| crystal | symmetry | theory | remark | result |
|---|---|---|---|---|
| Pb₃PtS₈ | #166 | PET-MAD-S 1.6 (machine-learned potential) | - | wavenumber of the lowest-lying optical phonon at the Brillouin zone centre (negative if imaginary) 45.93 1/cm |
| Mn2NiS2Se | P3m1 | PBEsol | doubtful | computed VBM–CBM gap 0.00 eV |
| CuAu-ordered AlGaN2 | P-4m2 | PBE | without LO-TO splitting | top zone-centre optical mode 671 1/cm |
| HfMoCN | #156 | TPSS | - | electronic density of states near the Fermi level (within about 0.2 eV) 0.693 states/eV per atom; average vF 3.116 10⁵ m/s |